Computed values

| formula | space group | system | theory | average DOS within approximately ±0.2 eV of the Fermi level [states/eV per atom] |
|---|---|---|---|---|
| B2 TiRu | Pm-3m | (110) surface, 4.4 Å film | r2SCAN meta-GGA | 0.730 |